Calculated properties

Formula, Space group, Case, Method, Remark, Result
rhombohedral SnSb2Te4, R-3m, "germanium at the tellurium position (3-fold site), 1 in 16", vdW-DF3-opt1, -, calculated energy separation between the highest filled and lowest empty states 0.000 eV
Hf3Ti2S10, -, "chlorine at the sulfur position (site 3 of 5) in a sheet, 1 in 20", DFT-HSE06, -, calculated energy separation between the highest filled and lowest empty states 0.000 eV; largest atomic spin magnetic moment 0.249 Bohr magnetons
trigonal In2Al4N5As, P3m1, "lead at the indium position (site 2 of 2), 1 in 8", DFT (LDA), -, calculated energy separation between the highest filled and lowest empty states 0.000 eV
orthorhombic PbFe2HfO6, Amm2, "hydrogen at the oxygen position (next to 1 Fe and 1 Hf), 16.7% H", vdW-DF-cx, not the ground state, calculated energy separation between the highest filled and lowest empty states 0.091 eV
tetragonal SnGeSi2O8, P-4, "nitrogen at the oxygen position (next to 1 Si), 1 in 16", DSH, -, calculated energy separation between the highest filled and lowest empty states 6.329 eV; net μ_spin per cell 1 Bohr magnetons; largest atomic spin magnetic moment 0.667 Bohr magnetons
orthorhombic magnesium tetraboride, Pnma, "gold at the boron position (6-fold site), 1 in 32", HSE03, "doubtful: the k-mesh, or the interpolation on it, may be too coarse", calculated energy separation between the highest filled and lowest empty states 0.000 eV
monoclinic In6NPAs4, Pm, -, DFT-HSE06, -, calculated energy separation between the highest filled and lowest empty states 0.000 eV
tetragonal Ga2PAs, P-4m2, "neutral arsenic vacancy, 32-atom cell", DFT-r2SCAN, -, calculated energy separation between the highest filled and lowest empty states 0.000 eV
Ag8Hg4Sn4S11ClSe4, Cm, -, DFT (LDA), -, calculated energy separation between the highest filled and lowest empty states 0.000 eV
wurtzstannite CZTS, -, "oxygen at the sulfur position (site 3 of 3), 1 in 16", r2SCAN50, -, calculated energy separation between the highest filled and lowest empty states 3.846 eV
monoclinic MgCd6HgTe8, Pm, "bismuth at the tellurium position (site 7 of 8), 1 in 16", HSE12s, -, calculated energy separation between the highest filled and lowest empty states 0.000 eV
trigonal Cd7HgS6Te2, P3m1, -, r2SCAN+D3(BJ)-ATM, -, calculated energy separation between the highest filled and lowest empty states 0.000 eV
CsTaP2O8, C2/m, "Si substituting for P, 1 in 6", DD-RSH-CAM, -, calculated energy separation between the highest filled and lowest empty states 6.095 eV; net μ_spin per cell 1 Bohr magnetons; largest atomic spin magnetic moment 0.774 Bohr magnetons
Te2As2Se, -, "Sb substituting for Te in a sheet, 1 in 24", r2SCAN+D3(BJ), -, calculated energy separation between the highest filled and lowest empty states 0.000 eV
21R-silicon carbide, R3m, "sodium at the silicon position (site 6 of 7), 3.57% Na", DFT-HSE06, -, calculated energy separation between the highest filled and lowest empty states 1.118 eV; net μ_spin per cell 1 Bohr magnetons; largest atomic spin magnetic moment 0.253 Bohr magnetons
β-iron disilicide, -, "bismuth at the silicon position (site 1 of 2), 1 in 16", DFT-PBEsol, "doubtful: the moment doesn't fit the electron count, so bands are partly filled on this k-mesh", calculated energy separation between the highest filled and lowest empty states 0.000 eV